Q: What does r²SCAN give for WCrN₂ (space group Pmm2) (+0.8% biaxial strain in the (001) plane)?
A: The average volume per atom is 9.3 Å^3/atom.